Computed values

With HSE06, as a correction to r²SCAN+rVV10, we obtain for the (100) surface of KMgP (No. 129) (against: water) (remark: about 0.5 eV less on a face of like energy) a HSE06 depth of the valence band maximum below the vacuum level of 3.97 eV and an electron affinity (EA) from the HSE06 hybrid functional of 1.08 eV.